the reaction 1/2 RuSi(s) + SiHCl3(g) → 1/4 Ru2Si3(s) + 3/4 SiCl4(g) + 1/2 H2(g) was studied in RPBE//rev-vdW-DF2 (remark: not checked against measurements), where its E_elec(products) − E_elec(reactants) equals -0.06 eV, its Gibbs free energy of reaction at 200 °C and 1 bar partial pressure of each gas equals -0.13 eV, its Gibbs free energy of reaction at 300 °C and 1 bar partial pressure of each gas equals -0.13 eV and its Gibbs free energy of reaction at 400 °C and 1 bar partial pressure of each gas equals -0.14 eV.